Simulation summary

O_ads on (0001)-oriented Sc
functional: r2SCAN
O adsorption energy at 1/4 ML: -6.83 eV
O adsorption energy from 1/4 to 1/2 ML: -6.79 eV
O adsorption energy from 1/2 to 1 ML: -6.76 eV
change in work function at 1/4 ML: 0.02 eV
upright O vibration at 1/4 ML: 271 cm⁻¹

atomic oxygen on the Mo monolayer supported on Ag(111)
functional: PET-MAD (a learned potential)
O adsorption energy at 1/4 ML: -6.54 eV
O adsorption energy from 1/4 to 1/2 ML: -5.20 eV
O adsorption energy from 1/2 to 1 ML: -4.77 eV
upright O vibration at 1/4 ML: 442 cm⁻¹